First-principles data

With TASK on r2SCAN geometries, we obtain for AlP (F-43m) with Ge replacing 1.56% of the Al atoms (3.8×10²⁰ cm⁻³) (neutral dopants on a regular lattice, r2SCAN cell of the dopant-free crystal, SOC off) (remark: not checked against measurements; dopant states pin the Fermi level, so the carrier count is an estimate) a mean energy of the majority-spin Ge s level in the conduction band (above the valence band edge) of 2.51 eV, a bottom of the majority-spin Ge s level in the conduction band (above the valence band edge) of 2.31 eV, a top of the majority-spin Ge s level in the conduction band (above the valence band edge) of 2.58 eV, a filling of the majority-spin Ge s level in the conduction band of 72 % and a share on Ge of the majority-spin Ge s level in the conduction band of 30 %.